According to TASK, Na2ZnSiTe4 (I-4) (at 2 GPa) has a me* of 0.89 m₀. At the SCAN+rVV10 level, Mg4HgPbSe4Te2 (Cm) (-1.5% biaxial strain in the (010) plane) shows a me* of 0.25 m₀. At the r2SCAN level, CdZn5S6 (R3) (+3% uniaxial strain along [11-20]) shows a me* of 0.19 m₀. At the rev-vdW-DF2 level, C7H8Cl2O4 (C2) shows a me* of 5.25 m₀. According to PBEsol, ZrHfGe2O8 (P-42m) has a me* of 0.25 m₀. According to AK13, CdMg3O4 (cadmium magnesium oxide) (R-3m) has a me* of 0.56 m₀. At the r2SCAN level, Hg2Cd4SeTe5 (Cm) shows a me* of 0.05 m₀. According to r2SCAN+D3(BJ)-ATM, C4O2S4 (P21/c) has a me* of 2.25 m₀.